* AlF12Mn2Na5 (P-1): r2SCAN+U lowest optical phonon frequency 63 1/cm
* Cu(BF4)F (C2/m): r2SCAN+U+rVV10 lowest optical phonon frequency 33 1/cm
* O3W (I23): r²SCAN lowest optical phonon frequency 59 1/cm, width of the range with a negative dielectric constant within the 770–1250 cm⁻¹ window 200 1/cm
* NbO5V (P2_1/c): r2SCAN+U+rVV10 lowest optical phonon frequency 39 1/cm, highest zone-centre vibrational frequency including the LO shift 1044 1/cm, width of the range with a negative dielectric constant within the 770–1250 cm⁻¹ window 187 1/cm
* LaO3 (Cmcm): r2SCAN+rVV10 lowest optical phonon frequency 67 1/cm
* O7TiV2 (Cc): r2SCAN+U+rVV10 lowest optical phonon frequency -14 1/cm, highest zone-centre vibrational frequency including the LO shift 1056 1/cm
* Ba3IrO9Sc2 (P-3m1): r²SCAN lowest optical phonon frequency 100 1/cm
* CrO4V (Pmn2_1): r2SCAN+U lowest optical phonon frequency -123 1/cm
* MoO5V (P4/n): r2SCAN+U+rVV10 lowest optical phonon frequency 118 1/cm
* GaLa2Lu6 (I4/mmm): r²SCAN lowest optical phonon frequency 33 1/cm, highest Γ-point phonon frequency without LO–TO splitting 130 1/cm, vibrational frequency of lanthanum moving in phase with its own copies 64 1/cm
* orthorhombic CaMoO3: r2SCAN+U lowest optical phonon frequency 101 1/cm